We ran r2SCAN+rVV10 on Fr₅TlCl₆ in No. 12 and found that its 6s orbital population per Tl atom (occupied states) is 2.0, its normalized first moment of the occupied Tl 6s projected density of states about the VBM is -2.87 eV, its 6p orbital population per Tl atom (occupied states) is 0.7, its 3p orbital population per Cl atom (occupied states) is 5.7 and its normalized first moment of the occupied Cl 3p projected density of states about the VBM is -0.97 eV.
When C27H27NO4 in P1 is calculated with r2SCAN+rVV10, the 2p orbital population per C atom (occupied states) is 2.8, the normalized first moment of the occupied C 2p projected density of states about the VBM is -4.43 eV, the 1s orbital population per H atom (occupied states) is 0.7, the normalized first moment of the occupied H 1s projected density of states about the VBM is -5.27 eV, the 2p orbital population per O atom (occupied states) is 4.6 and the normalized first moment of the occupied O 2p projected density of states about the VBM is -3.68 eV.
When MoCoP₂ in No. 62 is calculated with DFT-r2SCAN, the 4d orbital population per Mo atom (occupied states) is 5.5, the centroid of the occupied Mo 4d PDOS (EF = 0) is -3.69 eV, the 3d orbital population per Co atom (occupied states) is 8.0, the centroid of the occupied Co 3d PDOS (EF = 0) is -2.53 eV, the 3p orbital population per P atom (occupied states) is 3.4 and the centroid of the occupied P 3p PDOS (EF = 0) is -5.24 eV.
When cubic Y2O3 in Ia-3 is calculated with DFT-r2SCAN, the 4d orbital population per Y atom (occupied states) is 1.2, the normalized first moment of the occupied Y 4d projected density of states about the VBM is -1.88 eV, the 2p orbital population per O atom (occupied states) is 4.9 and the normalized first moment of the occupied O 2p projected density of states about the VBM is -1.33 eV.
When Tl₂Y₂ZrSe₆ in No. 12 is calculated with r2SCAN+rVV10, the 6s orbital population per Tl atom (occupied states) is 1.9, the normalized first moment of the occupied Tl 6s projected density of states about the VBM is -4.68 eV, the 6p orbital population per Tl atom (occupied states) is 0.9, the 4d orbital population per Y atom (occupied states) is 1.8, the 4d orbital population per Zr atom (occupied states) is 2.6 and the 4p orbital population per Se atom (occupied states) is 4.6.
When Sr₂Au₁₂Zn₅ in No. 166 is calculated with DFT-r2SCAN, the 5d orbital population per Au atom (occupied states) is 9.8, the centroid of the occupied Au 5d PDOS (EF = 0) is -4.68 eV, the 3d orbital population per Zn atom (occupied states) is 10 and the centroid of the occupied Zn 3d PDOS (EF = 0) is -7.73 eV.
When ordered Rb₀.₂₅Na₀.₇₅CaCl₃ in No. 204 is calculated with r2SCAN+rVV10, the 4p orbital population per Rb atom (occupied states) is 6.0, the normalized first moment of the occupied Rb 4p projected density of states about the VBM is -8.28 eV, the 3p orbital population per Cl atom (occupied states) is 5.8 and the normalized first moment of the occupied Cl 3p projected density of states about the VBM is -0.89 eV.
We ran DFT-r2SCAN on LaAlF₆ in No. 225 and found that its 5d orbital population per La atom (occupied states) is 0.8, its normalized first moment of the occupied La 5d projected density of states about the VBM is -1.90 eV, its 4f orbital population per La atom (occupied states) is 0.2, its normalized first moment of the occupied La 4f projected density of states about the VBM is -1.30 eV, its 3p orbital population per Al atom (occupied states) is 0.5 and its normalized first moment of the occupied Al 3p projected density of states about the VBM is -2.73 eV.